Calculated properties

* KSrVO4 (P212121): DFT-r2SCAN bulk modulus B 64 GPa
* Sn15Os3O14 (Cm, #8): DFT-r2SCAN me* (DOS) 1.0 mₑ, conduction-band effective DOS at room temperature 2.6e+19 cm^-3, energy separation between the two lowest conduction bands 0.48 eV, mh* 2.9 mₑ, m*_DOS,h 4.9 mₑ, 300 K effective density of valence-band states NV 2.7e+20 cm^-3
* TiPt8 (I4/mmm, #139): DFT-r2SCAN Ti 3d partial density of states at the Fermi level per eV per Ti atom 0.25, Pt 5d partial density of states at the Fermi level per eV per Pt atom 0.99
* Y5CTe4 (I4): r²SCAN+rVV10 imaginary part of the interband dielectric function at 0.5 eV 13, imaginary part of the interband dielectric function at 0.75 eV 7.7, imaginary part of the interband dielectric function at 1 eV 6.2, imaginary part of the interband dielectric function at 1.25 eV 4.7, imaginary part of the interband dielectric function at 1.5 eV 3.5, imaginary part of the interband dielectric function at 2 eV 2.7
* YPt2O6 (P-31m): DFT-r2SCAN net spin moment 0.1 μB per atom
* Ba2Sr4Ca5 (C2/m, #12): DFT-r2SCAN Ba 5d partial density of states at the Fermi level per eV per Ba atom 1.10, Sr 4d partial density of states at the Fermi level per eV per Sr atom 0.72, Ca 3d partial density of states at the Fermi level per eV per Ca atom 0.55
* TaMnNiPt (Pmmm, #47): DFT-r2SCAN 400–700 nm absorption cross section per volume of a sphere in water in the small-particle limit 8.8 μm²/μm³, 700–1350 nm absorption cross section per volume of a sphere in water in the small-particle limit 3.1 μm²/μm³
* RuRh2IrGa4 (R-3m, #166): DFT-r2SCAN imaginary part of the interband dielectric function at 0.5 eV 15, imaginary part of the interband dielectric function at 0.75 eV 16, imaginary part of the interband dielectric function at 1 eV 17, imaginary part of the interband dielectric function at 1.25 eV 19, imaginary part of the interband dielectric function at 1.5 eV 17, imaginary part of the interband dielectric function at 2 eV 17
* SrZnP2 (Pnma): DFT-r2SCAN elastic modulus c44 32.7 GPa, elastic modulus c55 37.6 GPa, elastic modulus c66 35.1 GPa
* FrTl5Br6 (C2/m): r²SCAN+rVV10 main component Vzz of the EFG tensor at Fr -6.53 ×10²¹ V/m², ηQ(Fr) 0.29
* LaTa6Sn6 (P6/mmm, #191): DFT-r2SCAN bulk modulus B 138 GPa
* Dion–Jacobson phase CsSr2Nb3O10: r²SCAN shifted to the HSE06 gap refractive index for 589 nm light polarised normal to the c axis 2.08, refractive index for 589 nm light polarised parallel to the c-axis 2.12
* (ClO2)SbF6 (P2/c): r²SCAN+rVV10 bulk modulus B 20 GPa
* Sm5Ge3C (P6_3/mcm, #193): DFT-r2SCAN density ρ 7.47 g/cm^3
* BaSr4Ca (C2/m, #12): DFT-r2SCAN elastic modulus c44 10.0 GPa, elastic modulus c55 8.6 GPa, elastic modulus c66 3.7 GPa, elastic modulus c15 -2.8 GPa, elastic modulus c25 -3.7 GPa, elastic modulus c35 5.0 GPa
* Fr3UF7 (Cm): r²SCAN+U formation enthalpy -3.4 eV atom⁻¹